Calculations on the etch step (*CH2)SiF3 + HF(g) + H2O(g) → *CH3 + H2O(g) + SiF4(g) (HF breaking the last Si-C back bond, with H2O as the proton's relay) on OH-terminated SiO₂(101) (α-cristobalite, single silanols, 4.9 OH nm⁻²) (simulation box with 1.63 nm² in-plane area) with HSE06-D3(BJ)//r2SCAN+rVV10 with a CCSD(T) cluster correction (remark: not checked against measurements) yield a co-adsorption energy of both molecules before reaction (negative if bound) of -1.27 eV, a reaction energy (from the separated reactants to the separated products) of -1.08 eV, a reaction energy (from the separated reactants to the adsorbed products, before desorption) of -1.74 eV and a desorption energy of both gaseous products of 0.66 eV. With HSE06-D3(BJ)//r2SCAN+rVV10, we obtain for the reaction B(C2H5)3(g) + NH2* → NH(B(C2H5)2)* + C2H6(g) (exchange with a surface group; the two bonds swap partners) at a surface Al atom on otherwise clean AlN(10-10) (a neighbouring N bears H, 1.23 nm² cell) (remark: not checked against measurements) an adsorption energy before reaction (negative if bound) of -2.10 eV, a reaction energy (from the separated reactants to the separated products) of -1.98 eV, a reaction energy (from the separated reactants to the adsorbed products, before desorption) of -2.54 eV and a desorption energy of the gaseous product of 0.56 eV. With harmonic transition-state theory on rev-vdW-DF2, we obtain for HCHO(ads) → CH₂(ads) + O(ads) on acetylacetonate-covered Ir(111) (3.1 ligands/nm²) (1.61 nm² cell, acac: acetylacetonate) (remark: this method missed its lab check on clean surfaces' barriers; the layer rearranges into a higher form than its reference, and a lower one may exist; the layer has a lower arrangement that the search missed; the barrier may be too high, as the path starts above the reactants' lowest state; the search may have missed a lower arrangement of the layer) a log10 of the forward rate constant in s⁻¹ (200 °C) of -2.3, a log10 of the forward rate constant in s⁻¹ (300 °C) of 0.3 and a log10 of the forward rate constant in s⁻¹ (400 °C) of 2.2. With r2SCAN on r2SCAN+rVV10 geometries, we obtain for Mo-site-doped 2H-MoS₂ (P63/mmc) with an atomic ratio Re/(Mo + Re) of 4.17% (7.7×10²⁰ cm⁻³) (bulk layered compound, periodic impurities in the neutral charge state, lattice vectors from r2SCAN+rVV10 before doping, SOC off) (remark: not checked against measurements) a shift of the valence band edge on doping (aligned at the host's cores) of -0.036 eV, a spectral weight kept by the valence band edge of 99 %, a share of the valence band edge on Re of 2.4 %, a shift of the conduction band edge on doping (aligned at the host's cores) of -0.048 eV, a spectral weight kept by the conduction band edge of 86 % and a share of the conduction band edge on Re of 8.1 %. With r2SCAN with semicore states, we obtain for an O atom (bonded to 3 Ga at 1.85 to 1.95 Å) in amorphous form of Ga₂O₃ (pristine structure from quench run 5) (remark: such values missed their lab check; a learned potential made the glass) a quadrupole coupling C_Q of ¹⁷O of 4.92 MHz. Calculations on the reaction OH* + AcOH → OAc* + H2O (surface group's replacement) on hydroxylated rutile SnO₂(110) with 4.7 terminal and 4.7 bridging OH groups per nm² (slab model with a 1.29 nm² lateral cell) with HSE06-D3(BJ)//r2SCAN+rVV10 (remark: not checked against measurements; sensitive to the slab's thickness) yield an activation barrier (from the adsorbed state) of 1.07 eV, a transition-state energy (relative to the separated reactants) of 0.31 eV and a reverse barrier (from the adsorbed products) of 0.80 eV. Calculations on the O-Si pair (O_P–Si_In) in InP (charge +1, spin 1/2, about Cs symmetry, nucleus: P with 4 In at 2.54 to 2.57 Å, 2.54 Å from the atom with the most spin, mean of 2 alike) with HSE (remark: this charge is never the stable one; the isotropic part lacks core polarization) yield a principal ³¹P hyperfine value (smallest in size) of 54.5 MHz, a principal ³¹P hyperfine value (middle in size) of 56.3 MHz and a principal ³¹P hyperfine value (largest in size) of 103 MHz. With LC-ωPBE-D3(BJ)/SMD//B3LYP-D4, we obtain for Ge–Ge oxidation by H₂O₂(aq) in the GeH₂(GeH₃)-GeH₃ cluster model of Ge (oxidation in a single elementary step, 1 molar etchant, 2 more waters included explicitly) (remark: this method missed its lab check; the change with temperature is unreliable; ωB97M-V's barriers for Ge and SiGe are far above those from measured etch rates) a log10 of the Eyring rate per bond in s⁻¹ (80 °C, 1 mol/L of etchant) of -16.5. Calculations on monoclinic (P21/c) Hf₀.₅Zr₀.₅O₂ with Al on 6.25% of cation sites and H on 3.12% of anion sites (fully relaxed, single Hf₁₅Zr₁₅Al₂O₆₂H₂ SQS) with r2SCAN+rVV10 yield a mean static permittivity (at fixed strain) of 17.9, a lowest principal static permittivity (at fixed strain) of 15.0, a middle principal static permittivity (at fixed strain) of 18.5 and a highest principal static permittivity (at fixed strain) of 20.3. With r²SCAN, we obtain for a Zn atom (bonded to 4 O; 3.40 Å from the defect) at an O vacancy (charge +2; the missing O was bonded to 1 Ga and 2 Zn; nearest metals Zn at 1.9 Å, Ga at 2.4 Å, Zn at 2.4 Å, Ga at 2.7 Å and Zn at 2.8 Å) in a-Ga-Zn-O (cation ratio Ga:Zn = 1:1) (remark: not checked against measurements; a learned potential made the glass; without the cell's charged background, about 0.2 eV higher per unit of positive charge; with the core hole its sign may differ) an initial-state Zn 1s binding-energy shift (relative to its element's mean in the defect-free film) of 0.04 eV and an initial-state Zn 1s binding-energy shift (relative to the same atom without the defect) of 0.06 eV. Calculations on the NbOI₂-type NbOBr₂ monolayer (at -1% biaxial strain, uniform polarization reversal at fixed lattice, at the transition state) with r2SCAN+rVV10 (remark: not checked against measurements) yield a shortest Nb-O distance (Nb with 6 neighbors) of 1.86 Å, a longest Nb-O distance (Nb with 6 neighbors) of 1.97 Å, a shortest Nb-Br distance (Nb with 6 neighbors) of 2.58 Å and a longest Nb-Br distance (Nb with 6 neighbors) of 2.67 Å. Calculations on the Cl-Na pair (Cl_S–Na_Zn) in cubic ZnS (charge 0, atom: Na with 1 Cl at 2.55 Å and 3 S at 2.56 Å, part of the defect) with HSE06 ΔSCF on r2SCAN geometries (remark: such values missed their lab check, which had only other elements) yield a core-level Na 1s binding-energy shift (relative to Na on Zn's site at charge -1) of 0.96 eV. Calculations on the vacancy-H pair (V_Zn–Hᵢ) in ZnTe (charge -1, C3v symmetry, local vibrational mode: the highest of 2, mainly a stretch of Te-H) with r²SCAN yield an anharmonic fundamental wavenumber (along this mode alone) of 1905 cm-1, an anharmonic first-overtone wavenumber of 3697 cm-1, an anharmonic fundamental wavenumber (with D in place of H) of 1376 cm-1, an anharmonic H/D wavenumber ratio of 1.385 and an anharmonic change of the wavenumber (from the harmonic one) of -5.3 %. Calculations on N migration by the interstitial mechanism in WSi2 [I4/mmm] (in the fastest direction, within the (001) plane, under 1 bar of N2, as if the solution stayed dilute and no compound formed) with PBEsol + harmonic transition-state theory on rescaled r2SCAN geometries and vibrations (remark: not checked against measurements) yield a log10 of the permeability in atoms/(m s) (100 °C) of -31.6, a log10 of the permeability in atoms/(m s) (400 °C) of -9.8 and a log10 of the permeability in atoms/(m s) (800 °C) of 0.4. With RPBE//rev-vdW-DF2, we obtain for NH₂NH adsorbed on the Mo(110) surface precovered with 7.1 × 10^14 CO/cm² (slab area 1.12 × 10⁻¹⁴ cm² per cell) (remark: the same calculation in rev-vdW-DF2 missed its lab check on clean surfaces) a formation energy (against NH3(g) and H2(g)) of 0.61 eV and a change in adsorption energy from the clean surface (positive if weaker) of 0.05 eV. Calculations on the gas-phase silylation SiH2I2 + SiH2Cl2 → SiH2ISiHCl2 + HI with ωB97X-D3(BJ) yield a reaction entropy at 298 K and 1 bar of -4.9 J/(mol K) and a zero-point contribution to the reaction enthalpy of -8.4 kJ/mol.